{"formula": "Bi1.5Au0.5Se3", "sg": "R-3m, rhombohedral", "case": "configurationally random alloy", "xc": "r²SCAN+rVV10", "remark": "Its Au was calculated without spin, though such an ion may have a moment. In our three tests the state with spin was the lower, so these values may be a wrong state's", "mean atomic volume [Å³ per atom]": 28.1}
{"formula": "BaMgF4", "sg": "Cmcm", "case": "(001) surface, ending in half a plane of F over BaMgF, from the bulk band edges", "xc": "hybrid DFT (HSE06)", "valence band maximum below the vacuum level [eV]": 9.72}
{"formula": "cubic Pt", "sg": "Fm-3m, cubic", "case": "dilute P impurity", "xc": "DFT (r2SCAN)", "remark": "it replaces Pt", "enthalpy of solution from the pure element [eV]": 0.35, "ΔH_sol at saturation [eV]": 1.91, "solute-induced volume change [Å³ per solute atom]": -1.6, "vacancy–solute binding energy at the most strongly binding neighbor site [eV]": 1.09}
{"formula": "monoclinic Ca2BiGaO6", "sg": "P2_1/c, monoclinic", "case": "point defect V_O, 4e (0.26, 0.7, 0.05), μi from equilibrium with the host's decomposition phases", "xc": "r²SCAN with HSE06 band edges", "remark": "further charges may be stable", "E_form at the VBM (q = +2) [eV]": -1.84, "E_form at the VBM (q = +1) [eV]": 0.01, "E_form at the VBM (q = 0) [eV]": 2.00}
{"formula": "Au2(SeO3)2(SeO4)", "sg": "Cmc21", "case": "Sr on Au's site, in equilibrium with the phases into which the crystal would decompose", "xc": "r²SCAN+rVV10 with HSE06 band edges", "remark": "further charges may be stable", "defect formation energy at mid-gap [eV]": 2.95}
{"formula": "tetragonal BaZrN2", "sg": "P4/nmm, tetragonal", "case": "point defect K_Ba", "xc": "DD-RSH-CAM", "(-1/0) level relative to the valence band maximum [eV]": 0.22, "(-1/0) level's depth below the conduction band minimum [eV]": 2.15}
{"formula": "hexagonal BN", "sg": "P6_3/mmc, hexagonal", "xc": "r²SCAN+rVV10", "calculated Eg (1L) [eV]": 5.20, "calculated smallest direct gap of the isolated layer [eV]": 5.37}
{"formula": "tetragonal YAuAl3", "sg": "I4mm, tetragonal", "case": "(101) face, terminated by Y over Al and, on the other side, terminated by Al over Al and Au", "xc": "DFT (r2SCAN)", "γ_avg [J/m^2]": 1.45, "average tensile surface stress (τ11 + τ22)/2 [N/m]": 1.7}